DFT results

Crystal & Space group & experiment & Method & Result \\
\hline
h-magnesium monoxide & - & MgO (Fm-3m): electronic permittivity = 2.95 (square of refractive index), refractive index = 1.7 (at 2200 nm, 298 K) & DFT (PBEsol) & lowest Γ-point phonon frequency excluding acoustic modes (imaginary reported as negative) 290.5 cm-1; one-third of the trace of the high-frequency dielectric tensor 2.997; mean long-wavelength refractive index 1.731; birefringence (n$_e$ − n$_o$) 0.003 \\
2H-WS2 & P63/mmc & WS2 (P63/mmc): Young's modulus = 302.4 GPa (monolayer) & r²SCAN+rVV10 & Hill shear modulus 43.46 GPa; VRH-averaged elastic modulus E 105.5 GPa; elastic stiffness constant C$_{11}$ 255.8 GPa; elastic stiffness constant C$_{12}$ 59.73 GPa; elastic stiffness constant C$_{13}$ 10.61 GPa \\
Li$_2$PdH$_4$ & I4/mmm & - & r2SCAN meta-GGA & calculated electronic band gap 1.70 eV \\
2H-CdI2 & P-3m1 & - & PBE+D3(BJ) & energy difference ΔE with respect to the R3m phase -1.65 meV/atom \\